Calculated properties

[r²SCAN+U] TaV2MoO6 (R3): compression modulus = 184 GPa
[DFT-HSE06] KTlRuF6 (I-4m2): calculated E_gap = 2.57 eV
[DFT-r2SCAN] Ti4C2Se (Cmcm): Ti 3d PDOS per atom integrated over occupied states = 2.9, barycentre of the filled part of the Ti 3d band referenced to the Fermi energy = -2.66 eV, C 2p PDOS per atom integrated over occupied states = 3.4, barycentre of the filled part of the C 2p band referenced to the Fermi energy = -3.61 eV, Se 4p PDOS per atom integrated over occupied states = 4.5, barycentre of the filled part of the Se 4p band referenced to the Fermi energy = -5.85 eV
[r²SCAN+rVV10] anorpiment (arsenic(III) sulfide) (P-1): m*e (∥ layers) = 1.4 m_0, me* (DOS) = 2.1 m_0, conduction-band effective DOS at 300 K = 7.5e+19 per cm³, ΔE to next CB = 0.16 eV, effective hole mass = 1.3 m_0, mh* (∥ layers) = 1.8 m_0
[r²SCAN+rVV10 shifted to the HSE06 gap] CsPbCl5 (Immm): refractive index extrapolated to infinite wavelength = 1.92, electronic dielectric constant = 3.69, RI at 589 nm = 2.07, long-wavelength Δn = 0.076, birefringence at a wavelength of 589 nm = 0.055, direct-transition absorption onset at α = 1 × 10⁴ cm⁻¹ = 2.51 eV
[r²SCAN+rVV10] CsPaPt2Sb2 (P-3m1): plasma energy = 1.24 eV, rms Fermi velocity ⟨v_F²⟩^(1/2) = 1.65 ×10⁵ m/s, resistivity–mean free path product (ρλ) = 59.7 ×10⁻¹⁶ Ω m², smallest intraband plasma frequency = 0.75 eV, maximum plasma energy ħω_p = 1.43 eV, resistivity scaling figure of merit ρλ for the best axis = 47.8 ×10⁻¹⁶ Ω m²
[DFT-r2SCAN] Ti4C2S (Cmcm): σ_abs/V for a small spherical nanoparticle in water at λ = 400–700 nm = 16 μm²/μm³, σ_abs/V for a small spherical nanoparticle in water at λ = 700–1350 nm = 5.6 μm²/μm³
[r²SCAN+rVV10 shifted to the HSE06 gap] Cs2NbI5Br (I4mm): refractive index extrapolated to infinite wavelength = 2.16, electronic dielectric constant = 4.66, RI at 589 nm = 2.48, long-wavelength Δn = 0.093, birefringence at a wavelength of 589 nm = 0.379, direct-transition absorption onset at α = 1 × 10⁴ cm⁻¹ = 2.08 eV
[DFT-HSE06] TlNiAsBr6 (P312): calculated Eg^dir = 3.03 eV, calculated band gap in the presence of spin-orbit coupling = 2.78 eV
[DFT-r2SCAN] NbCrAl (Amm2): ρλ product along the least favorable axis = 59.5 ×10⁻¹⁶ Ω m²
[DFT-r2SCAN] HfRhPdZn (F-43m): σ_abs/V for a small spherical nanoparticle in water at λ = 400–700 nm = 17 μm²/μm³, σ_abs/V for a small spherical nanoparticle in water at λ = 700–1350 nm = 7.3 μm²/μm³
[r²SCAN+rVV10] Tl3BiSc2Te6 (C2/m): energy spacing of the two uppermost valence bands = 1.16 eV
[r²SCAN+rVV10] rock-salt barium monoxide (Fm-3m): me* (DOS) = 1.2 m_0, conduction-band effective DOS at 300 K = 3.2e+19 per cm³, ΔE to next CB = 4.25 eV, effective hole mass = 1.0 m_0, valence-band density-of-states effective mass = 3.7 m_0, Nv at 300 K = 1.8e+20 per cm³
[r²SCAN shifted to the HSE06 gap] BaZnAsF (P4/nmm): calculated offset of the absorption onset above the band gap = 1.57 eV, direct-transition absorption onset at α = 10 × 10⁴ cm⁻¹ = 3.02 eV, coefficient of direct absorption for 589 nm light = 0.26 per μm, photovoltaic efficiency limit of a 0.5 μm film from direct optical transitions = 5.2 %
[r²SCAN+U] pseudobrookite ferric titanate: compression modulus = 189 GPa
[DFT-r2SCAN] MnSb3 (Pnma): heat of formation = -0.04 eV atom⁻¹